r2SCAN+rVV10//rev-vdW-DF2 run on c-[CCCHCCH(O)CH]* → CHCCCHCCHO* on Ir(100) (remark: the same calculation in rev-vdW-DF2 missed its lab check) finished: forward activation barrier from the adsorbed reactant = 0.67 eV
r2SCAN+rVV10//rev-vdW-DF2 run on the reaction RhCp(CO)2* → RhCp(CO)* + CO* on Rh(211) precovered with 1.7 (Cp) per nm², 1.78 nm² cell (remark: the same calculation in rev-vdW-DF2 missed its lab check on clean surfaces' barriers; the layer rearranges into a higher form than its reference, and a lower one may exist; an adsorbate's ring lies on the surface, and has nearly left its metal; the search may have missed a lower arrangement of the layer; the slab's lower magnetic state isn't used) finished: forward activation barrier from the adsorbed reactant = 0.23 eV
rev-vdW-DF2 run on H abstraction from CH3CH(CH3)OH* to give CH3CH(CH2)OH* and H* on Ru(0001) bearing 1.3 PhEt per nm², 1.59 nm² cell, PhEt: ethylbenzene (remark: this method missed its lab check on clean surfaces' barriers) finished: forward activation barrier from the adsorbed reactant = 0.72 eV
RPBE//rev-vdW-DF2 run on loss of one I atom from adsorbed CH3CH2I to the Mo(110) surface, leaving C2H5* and I*, at a CH2CHCHCH2 precoverage of 1.8 per nm², supercell area of 1.12 nm² (remark: the layer has a lower arrangement that the search missed; the saddle is mainly another motion than the bond's breaking; further bonds break past the saddle) finished: forward activation barrier from the adsorbed reactant = 0.23 eV, Ea of the reverse step, with the products adsorbed apart as the reference = 1.86 eV, ΔETS relative to the clean surface (gas-phase reference for both) = 0.16 eV